First-principles data

## As1 Ga1 Hg1 S1 (R3m)
BEEF-vdW results
formation energy per atom: -0.25 eV per atom

## ordered In₀.₈Ga₀.₂As₀.₈Sb₀.₂ (I4̄m2)
HSE06 results
formation energy per atom: -0.32 eV per atom